formula, system, theory, remark, result
"Yb-substituted AlN in the layered hexagonal phase, kept flat, with Yb at 4.17% cation-site occupancy", "no applied stress, one SQS realization with cell contents Al46Yb2N48", DFT-r2SCAN, the same calculation in HSE06 missed its lab check; 4f levels left out, theoretical electronic band gap (counting any defect levels) 3.77 eV
polar o-Hf0.5Zr0.5O2 with 6.25% of the cations replaced by Ga and 1.56% of the O sites left vacant as compensation, "in-plane cell vectors of the polar phase's (111) plane scaled by 0% biaxial strain, own orientation of lowest energy, one special quasi-random Hf15Zr15Ga2O63 cell", r2SCAN+rVV10, not checked against measurements, theoretical electronic band gap (counting any defect levels) 4.02 eV
antipolar orthorhombic (Pbca) ZrO2 with Ca on 3.12% of the cation sites and compensating vacancies on 1.56% of the O sites, "clamped to the polar phase's (001) plane at -3% biaxial strain, in its own lowest orientation, one quasi-random Zr31CaO63 cell", DFT-r2SCAN, not checked against measurements, theoretical electronic band gap (counting any defect levels) 4.19 eV
"cation-anion co-doped bulk Al0.67Sc0.33N in the graphite-like hexagonal phase (sheets held planar, Be replacing 4.17% of cations and O replacing 4.17% of anions)", "no applied stress, one SQS realization with cell contents Al30Sc16Be2N46O2", HSE06 on r2SCAN+rVV10 geometries, this method missed its lab check, theoretical electronic band gap (counting any defect levels) 2.81 eV
180° ferroelectric domain wall lying in the (10-10) plane of wurtzite BN, zigzag domain wall with the IDB* atomic structure, r2SCAN+rVV10, not checked against measurements; small changes of the gap are unreliable, "theoretical electronic band gap (of a single domain, on the supercell's k-mesh) 5.88 eV; theoretical electronic band gap (with the walls, on the supercell's k-mesh) 5.81 eV; VBM shift relative to a single domain 0.00 eV; conduction band minimum relative to that of a single domain -0.07 eV"
"La-substituted Al0.83Sc0.17N in the layered hexagonal phase, kept flat, with La at 16.7% cation-site occupancy", "no applied stress, one SQS realization with cell contents Al32Sc8La8N48", HSE06 on r2SCAN+rVV10 geometries, this method missed its lab check, theoretical electronic band gap (counting any defect levels) 2.39 eV
"monoclinic Hf0.5Zr0.5O2, space group P21/c, doped with aluminum (6.25% of cation sites) and containing 1.56% compensating oxygen vacancies", "in-plane cell vectors of the polar phase's (111) plane scaled by +1% biaxial strain, own orientation of lowest energy, one special quasi-random Hf15Zr15Al2O63 cell", HSE06 on r2SCAN+rVV10 geometries, not checked against measurements; the monoclinic phase is strongly distorted, theoretical electronic band gap (counting any defect levels) 5.53 eV
tetragonal (P42/nmc) Hf0.5Zr0.5O2 with Al on 12.5% of the cation sites and W on 6.25% of the cation sites, "stress-free, one quasi-random Hf13Zr13Al4W2O64 cell", DFT-HSE06, "not checked against measurements; the tetragonal cell is distorted, and is tetragonal only on average", theoretical electronic band gap (counting any defect levels) 4.45 eV
"TiO2:In,Li (rutile, 1 In_Ti + 1 Li_i in 8 f.u.)", "most stable of the configurations tested, unstressed, P1 space group", DFT (LDA), not checked against measurements, theoretical electronic band gap 2.14 eV
(100)-oriented anatase TiO2/ZrO2 superlattice, "period: 2 + 1 cation planes, stress: zero, space group: C2/m", HSE06 on r2SCAN+rVV10 geometries, not checked against measurements, theoretical electronic band gap 3.93 eV
a bilayer of α-In2Se3 (fourfold side down) on α-In2Se3 (fourfold side up) in AcBbA BcCaB stacking, "under a vertical pressure of 0.5 GPa, sites lettered from the bottom, anions in capitals", rev-vdW-DF2 with spin-orbit coupling, "not checked against measurements; a layer's own planes slip at some shifts, so it may keep its form only by symmetry", theoretical electronic band gap 0.43 eV
"monoclinic Hf0.5Zr0.5O2, space group P21/c, with In on 6.25% and Ta on 6.25% of cation sites", "no applied stress, one SQS realization with cell contents Hf14Zr14In2Ta2O64", r2SCAN+rVV10, not checked against measurements, theoretical electronic band gap (counting any defect levels) 4.04 eV
Ce-substituted polar orthorhombic ZrO2 (6.25% of cation sites) with plane-by-plane dopant filling of adjacent cation planes normal to the Pca2_1 c axis, "Zr30Ce2O64 supercell, cell shape and volume relaxed to zero stress", HSE06 on r2SCAN+rVV10 geometries, not checked against measurements, theoretical electronic band gap (counting any defect levels) 3.99 eV
layered Ruddlesden-Popper perovskite Sr2HfO4, "(001) film, +2% epitaxial strain, P42/ncm structure", HSE06 on r2SCAN+rVV10 geometries, not checked against measurements, theoretical electronic band gap 5.23 eV
Lu-substituted wurtzite GaN (41.7% cation-site substitution), "no applied stress, one SQS realization with cell contents Ga28Lu20N48", DFT-HSE06, this method missed its lab check, theoretical electronic band gap (counting any defect levels) 3.11 eV
Pca2₁ ZrO2 with 25% Ti on the cation sites, "no applied stress, one SQS realization with cell contents Zr24Ti8O64", HSE06 on r2SCAN+rVV10 geometries, not checked against measurements, theoretical electronic band gap (counting any defect levels) 4.55 eV
Ce-substituted polar orthorhombic ZrO2 (12.5% of cation sites) with plane-by-plane dopant filling of adjacent cation planes normal to the Pca2_1 c axis, "homogeneous switching via polar/spacer layer exchange, stress-free Zr28Ce4O64 cell", HSE06 on r2SCAN+rVV10 geometries, -, theoretical electronic band gap (at the transition state) 3.91 eV
tetragonal P42/nmc phase of ZrO2 with 3.12% of the O sublattice left vacant without charge compensation, "Zr32O62 supercell in its lowest-energy orientation, clamped to the -2% biaxially strained (111) plane of the polar phase", DFT (LDA), not checked against measurements, theoretical electronic band gap (counting any defect levels) 0.77 eV
antiparallel bilayer of MoSi2N4 in AbBcBbA BaAcAaB stacking, "stacking sequence read from the bottom up, capital letters denote anions", DFT (LDA), not checked against measurements, theoretical electronic band gap 1.69 eV
"antipolar Pbca phase of ZrO2 with La and Ta substituted on 3.12% and 3.12% of the cation sites, respectively", "no applied stress, one SQS realization with cell contents Zr30LaTaO64", HSE06 on r2SCAN+rVV10 geometries, not checked against measurements, theoretical electronic band gap (counting any defect levels) 5.18 eV
KNbO3 with the perovskite structure, "(001) film at +3% biaxial strain, space group Amm2", HSE06 on r2SCAN+rVV10 geometries, not checked against measurements, theoretical electronic band gap 3.71 eV
antipolar orthorhombic HfO2 (Pbca) with 6.25% of the cations replaced by Ta and 3.12% of the anions by N, "no applied stress, one SQS realization with cell contents Hf30Ta2O62N2", r2SCAN+rVV10, not checked against measurements, theoretical electronic band gap (counting any defect levels) 4.02 eV
polar orthorhombic (Pca21) Hf0.5Zr0.5O2, "(111) film at +2% biaxial strain, one quasi-random Hf16Zr16O64 cell", HSE06 on r2SCAN+rVV10 geometries, not checked against measurements, theoretical electronic band gap 5.65 eV
AbC/AcB structure of antiparallel (AP) bilayer PtS2, "compressive normal stress of 1 GPa across the layers, letters run bottom to top, capital letters denote anions", HSE06 on r2SCAN+rVV10 geometries, not checked against measurements, theoretical electronic band gap 1.84 eV